Simulation summary

1. amorphous SiO2 with 4.1 Si-CH3 per nm², C atom (in C11H20O2; bonded to O and 2 C, and to C of the surface) of reacted 2,2,6,6-tetramethyl-3,5-heptanedione (enol) (turned into C12H23O2 (with CH3 from the slab, on Si)), coverage 0.34 per nm²: r2SCAN on r2SCAN+rVV10 geometries (remark: one small patch, and a learned potential made the glass; other products may be lower) C Bader charge (ground state) 0.49 e, Bader charge on C in the core-hole state, including the charge of the hole -0.51 e, gain in QTAIM electron population of the adsorbate due to the core hole (exaggerates the charge transfer) 0.58
2. amorphous InGaO_x (In/Ga = 3/1), In atom (bonded to 6 O at 2.11 to 2.54 Å), melt-quench model no. 4, without defects: LAK on r2SCAN geometries (remark: such values missed their lab check, which had only other elements; a learned potential made the glass) C_Q (e²qQ/h) of ¹¹⁵In -226 MHz
3. YNiSi₃ (Cmmm), at the r2SCAN equilibrium geometry, lattice constants ordered a < c < b: r2SCAN + Boltzmann transport with a constant mean free path (remark: not checked against measurements) relative resistivity change in a transverse magnetic field (orbital effect, averaged over three axes, B times mean free path of 100 T nm) 2.3 %, relative resistivity change in a transverse magnetic field (orbital effect, averaged over three axes, B times mean free path of 1000 T nm) 58 %, ordinary (orbital) longitudinal magnetoresistance averaged over three axes at a field–mean-free-path product of 100 T nm 0.95 %, ordinary (orbital) longitudinal magnetoresistance averaged over three axes at a field–mean-free-path product of 1000 T nm 19 %
4. zinc at the (112̄3)[11̄00] symmetric tilt grain boundary in hcp ruthenium, one segregated atom for every 0.83 nm² of boundary: RPBE (remark: only its sign in r2SCAN was checked against measurements) Δ(2γ_int) per solute atom in the Rice-Wang model, solute at its most stable site on either fracture surface (negative = embrittling) -0.96 eV